Computed values

Task: estimate the BEEF-vdW result for a neutral Hf-on-Mo antisite in HfMoGe (hafnium molybdenum germanide) (space group P31m, No. 157) (27-site supercell, all Δμ = 0 relative to the elemental phases) (remark: doubtful: it includes the strain energy of another functional's geometry).
Answer: defect formation enthalpy ΔH<sub>f</sub> 0.0 eV

Task: estimate the rev-vdW-DF2 result for a neutral Mo monovacancy in intermetallic Ta<sub>2</sub>Mo (space group I4/mmm, No. 139) (27-site supercell, μ_Ta at the Ta-rich limit) (remark: doubtful: it includes the strain energy of another functional's geometry).
Answer: defect formation enthalpy ΔH<sub>f</sub> 2.6 eV